compound; space group; theory; total energy with respect to the P4/nmm structure [meV/atom]
tetragonal tungsten trisulfide; P-421m; PBE+D3(BJ); -115.1